Co substituting for Cu in AgCu2PSe4 [I-42m] (1 in 8) was studied in CAM-B3LYP, where its total spin moment m_s of the cell equals 2.006 μB and its largest on-site spin moment equals 1.885 μB. Within PBEsol+SOC, O_{N} in orthorhombic C2 Cs1 I3 N2 [Pmmn, no. 59] (on 1 of 8 sublattice sites) is found to have a total spin moment m_s of the cell of 0.998 μB, a largest on-site spin moment of 0.303 μB and a magnitude of the largest atomic orbital magnetic moment of 0.088 μB. N_{S} (next to 1 Cu, 1 Mn and 2 Zr) in orthorhombic Cu1 Mn1 S4 Zr1 [Imma, no. 74] (on 1 of 16 sublattice sites) was studied in HISS, where its total spin moment m_s of the cell equals 15 μB and its largest on-site spin moment equals 4.149 μB. Neutral V_{In} (site 1 of 2) in rhombohedral Al4 As7 Ga1 In2 [R3m, no. 160] (supercell size: 42 atoms) was studied in r2SCAN (remark: doubtful: the moment doesn't fit the electron count, so bands are partly filled on this k-mesh), where its total spin moment m_s of the cell equals 1.219 μB and its largest on-site spin moment equals 0.332 μB. Within r2SCAN+rVV10, Ga_{Co} in rhombohedral Co1 F6 Pt1 [R-3, no. 148] (on 1 of 4 sublattice sites) is found to have a total spin moment m_s of the cell of 8 μB and a largest on-site spin moment of 2.708 μB. Cu_{Si} in orthorhombic dimagnesium silicate (Mg2SiO4) [Cmc2_1, no. 36] (on 1 of 6 sublattice sites) was studied in PBEsol (remark: doubtful: the cell isn't fully relaxed), where its total spin moment m_s of the cell equals 1 μB and its largest on-site spin moment equals 0.423 μB. Within LDA, a neutral Zn vacancy (site 2 of 3) in MgCdZn6S8 [P-42m] (32-atom cell) (remark: doubtful: the moment doesn't fit the electron count, so bands are partly filled on this k-mesh) is found to have a total spin moment m_s of the cell of 0.575 μB and a largest on-site spin moment of 0.078 μB. Within r2SCAN+rVV10, a neutral Ni vacancy (next to 6 Fe and 6 Ni) in Fe3PtNi4 [R-3m] (32-atom cell) (remark: doubtful) is found to have a total spin moment m_s of the cell of 48.33 μB.